Calculated properties

We ran SevenNet-0+D3(BJ) (machine-learned potential) on CaBa₂Se₃ (P-3m1, no. 164) and found that its shear modulus (Hill average) is 20.05 GPa, its Young's modulus (Hill average) is 51.96 GPa, its elastic constant C11 is 65.21 GPa, its elastic constant C12 is 28.04 GPa, its elastic constant C13 is 32.86 GPa and its elastic constant C33 is 63.82 GPa. We ran PET-OMAD-S (machine-learned potential) on SnCdK₂I₆ (R3, no. 146) and found that its shear modulus (Hill average) is 6.22 GPa, its Young's modulus (Hill average) is 16.86 GPa, its elastic constant C11 is 29.72 GPa, its elastic constant C12 is 17.06 GPa, its elastic constant C13 is 14.22 GPa and its elastic constant C33 is 24.95 GPa. We ran PET-MAD-S 1.6 (machine-learned potential) on InB₄N₅ (Imm2, no. 44) and found that its shear modulus (Hill average) is 217.3 GPa, its Young's modulus (Hill average) is 527.4 GPa, its Poisson's ratio (Hill average) is 0.213, its longitudinal speed of sound in a polycrystal is 10.74 km/s, its transverse speed of sound in a polycrystal is 6.484 km/s and its elastic Debye temperature is 1099 K. When Zn2SiSe4 (I-42d) is calculated with SevenNet-0 (machine-learned potential), the shear modulus (Hill average) is 13.39 GPa, the Young's modulus (Hill average) is 35.36 GPa, the elastic constant C11 is 41.44 GPa, the elastic constant C12 is 26.54 GPa, the elastic constant C13 is 27.68 GPa and the elastic constant C33 is 50.34 GPa. When Na₂BaGeSSe₃ (P1, no. 1) is calculated with PET-OMAD-S (machine-learned potential), the shear modulus (Hill average) is 17.68 GPa, the Young's modulus (Hill average) is 43.90 GPa, the highest zone-centre vibration of the computed cell is 358.9 cm⁻¹, the energy relative to the Cm order is -4.775 meV/atom, the Poisson's ratio (Hill average) is 0.241 and the longitudinal speed of sound in a polycrystal is 3.468 km/s. We ran MACE-MPA-0 (machine-learned potential) on Mn₆SSeTe₄ (P3m1, no. 156) and found that its shear modulus (Hill average) is 13.36 GPa, its Young's modulus (Hill average) is 35.88 GPa, its elastic constant C11 is 56.27 GPa, its elastic constant C12 is 28.81 GPa, its elastic constant C13 is 26.93 GPa and its elastic constant C33 is 65.43 GPa. We ran DFT-HSE06 on In₃Pu (Pm-3m, no. 221) (remark: not the ground state; doubtful) and found that its shear modulus (Hill average) is 8.56 GPa, its Young's modulus (Hill average) is 24.21 GPa, its elastic constant C11 is 92.68 GPa, its elastic constant C12 is 23.71 GPa, its elastic constant C44 is 1.50 GPa and its Poisson's ratio (Hill average) is 0.414. When Al₄Pt₅Rh (P4/mmm, no. 123) is calculated with MACE-MPA-0 (machine-learned potential), the shear modulus (Hill average) is 63.61 GPa, the Young's modulus (Hill average) is 173.6 GPa, the elastic constant C11 is 291.6 GPa, the elastic constant C12 is 157.9 GPa, the elastic constant C13 is 186.7 GPa and the elastic constant C33 is 280.4 GPa.